First-principles data

With DFT (r2SCAN), we obtain for Ta2Rh5Ni (No. 55) a DOS near EF (about ±0.4 eV) of 0.615 states/eV per atom.